When an O vacancy (charge 0; 3.1 Å into the amorphous SiO2 from the interface; nearest its centre are Si at 1.1 Å, Si at 1.5 Å and O at 1.8 Å) in a stack of SiO₂ on a 4H-SiC(112̄0) substrate is calculated with PBEsol on HSE06 geometries (remark: atoms' shifts narrowly missed their lab check; one small model of the interface), the initial-state contribution to the defect-induced O 1s binding-energy shift of an atom 2.7 Å from the defect's center is -0.07 eV, the initial-state contribution to the defect-induced Si 2p binding-energy shift of an atom 3.2 Å from the defect's center is 0.04 eV, the initial-state contribution to the defect-induced O 1s binding-energy shift of an atom 3.3 Å from the defect's center is -0.08 eV, the initial-state contribution to the defect-induced Si 2p binding-energy shift of an atom 3.6 Å from the defect's center is 0.07 eV, the initial-state contribution to the defect-induced O 1s binding-energy shift of an atom 3.6 Å from the defect's center is -0.03 eV and the initial-state contribution to the defect-induced C 1s binding-energy shift of an atom 3.8 Å from the defect's center is 0.10 eV.
When interstitial O (1.9 Å into the amorphous HfO2 from the electrode's outer plane; nearest its centre are O at 0.0 Å, Ta at 2.0 Å and Hf at 2.1 Å) in a stack of amorphous HfO₂ layer between (001)-oriented TaN electrodes with an additional 4.8 oxygen atoms per square nanometre is calculated with PBEsol on r2SCAN geometries (remark: atoms' shifts narrowly missed their lab check; one small model of the interface; the stack has a lower, rebuilt form; includes a wider rearrangement of the stack), the change in O 1s binding energy on introducing the defect (initial-state model, 2-atom average at 2.7 Å from the defect centre) is -0.09 eV, the initial-state contribution to the defect-induced N 1s binding-energy shift of an atom 2.7 Å from the defect's center is -0.06 eV, the initial-state contribution to the defect-induced O 1s binding-energy shift of an atom 3.1 Å from the defect's center is -0.02 eV, the initial-state contribution to the defect-induced Ta 4f binding-energy shift of an atom 3.1 Å from the defect's center is 0.02 eV, the initial-state contribution to the defect-induced O 1s binding-energy shift of an atom 3.2 Å from the defect's center is -0.04 eV and the initial-state contribution to the defect-induced Ta 4f binding-energy shift of an atom 3.3 Å from the defect's center is 0.15 eV.
When a Si dangling bond (backed by two N and one O) with added O (charge -1; 0.1 Å into the amorphous Si3N4 from the interface; nearest its centre are O at 0.8 Å, Si at 0.8 Å and O at 2.0 Å) in a stack of SiO₂ with an underlying Si₃N₄ layer is calculated with PBEsol on HSE06 geometries (remark: atoms' shifts narrowly missed their lab check; one small model of the interface; a lower structure may be missing), the initial-state contribution to the defect-induced O 1s binding-energy shift of an atom 3.3 Å from the defect's center is -0.51 eV, the initial-state contribution to the defect-induced N 1s binding-energy shift of an atom 3.4 Å from the defect's center is -0.07 eV, the initial-state contribution to the defect-induced Si 2p binding-energy shift of an atom 3.6 Å from the defect's center is -0.32 eV, the initial-state contribution to the defect-induced Si 2p binding-energy shift of an atom 3.7 Å from the defect's center is -0.10 eV and the initial-state contribution to the defect-induced N 1s binding-energy shift of an atom 4.1 Å from the defect's center is -0.11 eV.
When an O vacancy with 2 Al in place of Hf and Zr beside it (charge 0; 1.1 Å into the orthorhombic Hf0.5Zr0.5O2 from the interface; nearest its centre are O at 1.7 Å, Al at 2.1 Å and O at 2.1 Å) in a stack of o-Hf₀.₅Zr₀.₅O₂(100)/a-SiO₂ heterostructure is calculated with PBEsol on HSE06 geometries (remark: atoms' shifts narrowly missed their lab check; one small model of the interface; the alloy is an ordered stand-in), the initial-state contribution to the defect-induced O 1s binding-energy shift of an atom 3.7 Å from the defect's center is -0.57 eV, the initial-state contribution to the defect-induced Si 2p binding-energy shift of an atom 3.7 Å from the defect's center is 0.04 eV, the initial-state contribution to the defect-induced O 1s binding-energy shift of an atom 3.8 Å from the defect's center is -0.24 eV, the initial-state contribution to the defect-induced O 1s binding-energy shift of an atom 4.4 Å from the defect's center is -0.32 eV, the initial-state contribution to the defect-induced Si 2p binding-energy shift of an atom 4.6 Å from the defect's center is 0.06 eV and the initial-state contribution to the defect-induced Zr 3d binding-energy shift of an atom 5.3 Å from the defect's center is -0.43 eV.
When an In dangling bond (backed by two As and one O) with Si in place of the In (charge +1; spin moment 1 μB; 0.1 Å into the InAs from the interface; nearest its centre are Si at 0.0 Å, O at 1.7 Å and O at 1.7 Å) in a stack of HfO₂ film on the In-terminated InAs(001) substrate is calculated with PBEsol on HSE06 geometries (remark: atoms' shifts narrowly missed their lab check; one small model of the interface), the defect-induced ΔEB(O 1s) (initial state, one atom 1.7 Å from the defect center, lower of 2 distinct values there) is 0.60 eV, the initial-state O 1s BE shift due to the defect for the atom with the higher of 2 distinct values 1.7 Å from its center is 1.18 eV, the initial-state contribution to the defect-induced As 3d binding-energy shift of an atom 2.4 Å from the defect's center is 0.18 eV, the initial-state contribution to the defect-induced Hf 4f binding-energy shift of an atom 2.9 Å from the defect's center is 0.41 eV, the initial-state contribution to the defect-induced O 1s binding-energy shift of an atom 3.1 Å from the defect's center is 0.26 eV and the initial-state contribution to the defect-induced As 3d binding-energy shift of an atom 3.3 Å from the defect's center is -0.01 eV.
We ran PBEsol on HSE06 geometries on an O vacancy with added F (charge +1; 1.1 Å into the amorphous InGa3Zn2O8 from the interface; nearest its centre are F at 0.0 Å, Hf at 2.0 Å and O at 2.6 Å) in a stack of HfO₂ on InGa₃Zn₂O₈ (both amorphous) (remark: atoms' shifts narrowly missed their lab check; one small model of the interface; includes a wider rearrangement of the stack) and found that its defect-induced ΔEB(O 1s) (initial state, one atom 2.9 Å from the defect center, lower of 2 distinct values there) is 0.28 eV, its initial-state O 1s BE shift due to the defect for the atom with the higher of 2 distinct values 2.9 Å from its center is 0.55 eV, its initial-state contribution to the defect-induced Ga 2p binding-energy shift of an atom 3.0 Å from the defect's center is 0.22 eV, its initial-state contribution to the defect-induced O 1s binding-energy shift of an atom 3.1 Å from the defect's center is -0.44 eV, its initial-state contribution to the defect-induced O 1s binding-energy shift of an atom 3.2 Å from the defect's center is 0.10 eV and its initial-state contribution to the defect-induced O 1s binding-energy shift of an atom 3.4 Å from the defect's center is -0.15 eV.
When an O vacancy (charge +2; at the interface; nearest its centre are O at 1.5 Å, Ga at 1.9 Å and Al at 1.9 Å) in a stack of Al₂O₃ on In₀.₅Ga₀.₅As(001) (cation-term.) is calculated with PBEsol on HSE06 geometries (remark: atoms' shifts narrowly missed their lab check; one small model of the interface; the alloy is an ordered stand-in), the initial-state contribution to the defect-induced O 1s binding-energy shift of an atom 3.2 Å from the defect's center is 0.82 eV, the initial-state contribution to the defect-induced As 3d binding-energy shift of an atom 3.3 Å from the defect's center is 0.36 eV, the initial-state contribution to the defect-induced O 1s binding-energy shift of an atom 3.3 Å from the defect's center is 1.55 eV, the initial-state contribution to the defect-induced O 1s binding-energy shift of an atom 3.4 Å from the defect's center is 0.18 eV, the defect-induced ΔEB(Al 2p) (initial state, one atom 3.6 Å from the defect center, lower of 2 distinct values there) is 0.53 eV and the initial-state Al 2p BE shift due to the defect for the atom with the higher of 2 distinct values 3.6 Å from its center is 1.20 eV.